We ran HSE06@PBE on MgSe2 in Pa-3, cubic (on the lattice of MgTe2) and found that its theoretical bandgap is 2.27 eV.